First-principles data

We ran r2SCAN meta-GGA on Ti3GaVSe8 in R3m and found that its net spin moment is 0.15 μ_B/atom.

We ran HSEsol on ScMnCl5 in C2/c (↑↑ spin arrangement) and found that its net spin moment is 0.71 μ_B/atom.

We ran TM on MnO in P63mc (same cell size and shape as CdO) and found that its net spin moment is 2.50 μ_B/atom.

When Co4Pt3Mn2 in C2/m (-3.6% biaxial strain parallel to (001)) is calculated with optPBE-vdW, the net spin moment is 1.19 μ_B/atom.

When MnRhNiGa in Pmmm is calculated with MS-B86bl, the net spin moment is 1.15 μ_B/atom.

We ran DFT-LDA on Na2Fe2OSe2 in I4/mmm (↑↓↑↓ spin order) and found that its net spin moment is 0.00 μ_B/atom.

We ran rVV10+SOC on NbCoSe2 in P-4m2 (biaxially strained by +3.6% in the (001) plane, cell otherwise fixed) and found that its net spin moment is 0.11 μ_B/atom.

We ran DFT-LDA on V2TiSe4Te2 in P-6m2 (remark: doubtful: the smearing may have much effect on the result) and found that its net spin moment is 0.12 μ_B/atom.

We ran DFT (PBEsol) on Pt2Ni3 in Immm (remark: doubtful) and found that its net spin moment is 0.53 μ_B/atom.

We ran DFT-LDA on Ti2Co in I4/mmm (+2.4% uniaxial strain along [110], other dimensions held) and found that its net spin moment is 0.00 μ_B/atom.

When Mg2MnSe3 in Imm2 (↑↑ spin arrangement) is calculated with TM, the net spin moment is 0.83 μ_B/atom.

We ran HSE06+D3(BJ) on CuOF in C2/m and found that its net spin moment is 0.33 μ_B/atom.

We ran DFT-LDA on Fe4CoSb4 in I4/m and found that its net spin moment is 1.10 μ_B/atom.

We ran DFT-LDA on Ag2AlFeCl6I2 in P1 (antiferromagnetic order between adjacent (010) planes) and found that its net spin moment is 0.00 μ_B/atom.

We ran r2SCAN meta-GGA on DyPtSb in I-4m2 (external pressure of 3 GPa) and found that its net spin moment is 0.00 μ_B/atom.

When MnHg3Se4 in P-43m is calculated with DFT-LDA, the net spin moment is 0.61 μ_B/atom.

We ran DFT (PBEsol) on RuFeIr4 in Pmmm and found that its net spin moment is 0.32 μ_B/atom.

When Hf2VS2Se4 in Cm (biaxially strained by +2% in the (001) plane, cell otherwise fixed) is calculated with HSE06+D3(BJ), the net spin moment is 0.11 μ_B/atom.

We ran DFT (PBEsol) on rock-salt CoO (+0.8% biaxial strain parallel to (110)) (remark: not the ground state) and found that its net spin moment is 1.33 μ_B/atom.

We ran DFT (PBEsol) on FeTl12 in Im-3 and found that its net spin moment is 0.21 μ_B/atom.

When C20H16Br4FeS8Se8 in P-1 (-0.8% biaxial strain in the (010) plane) is calculated with HSE06+D3(BJ), the net spin moment is 0.09 μ_B/atom.

When Mn2FeNi2CoAl2 in P-4m2 is calculated with AM05, the net spin moment is 1.11 μ_B/atom.

When Gd2CN2O2 in P-3m1 is calculated with DSH, the net spin moment is 2.00 μ_B/atom.

We ran rev-vdW-DF2+SOC on C10H10FeN4O10 in P-1 (external pressure of 3 GPa) and found that its net spin moment is 0.11 μ_B/atom.

When La2FeAlSe6 in Fm-3m is calculated with AM05, the net spin moment is 0.32 μ_B/atom.

We ran HSE06 hybrid DFT on BaMn2PSb in I4mm (same cell size and shape as BaMn2PAs) and found that its net spin moment is 0.92 μ_B/atom.

When ScHfIrCo in F-43m is calculated with r²SCAN+SOC, the net spin moment is 0.26 μ_B/atom.

When Na2CuF4 in P21/c (+2.4% biaxial strain in the (010) plane) is calculated with r2SCAN meta-GGA, the net spin moment is 0.14 μ_B/atom.

When NbFeIrNi in Pmmm (↑↑ spin arrangement) is calculated with DFT-LDA, the net spin moment is 0.38 μ_B/atom.

When Er2CCl2 in P-3m1 is calculated with mBEEF, the net spin moment is 1.20 μ_B/atom.

When FeB-type MnB (biaxially strained by +1.5% in the (010) plane, cell otherwise fixed) is calculated with DFT-LDA, the net spin moment is 0.89 μ_B/atom. Measurements on unstrained MnB (Pnma) find a saturation moment per atom of 0.96 μB (0 K).

When GaFe in Pm-3m is calculated with LDA+SOC, the net spin moment is 0.32 μ_B/atom.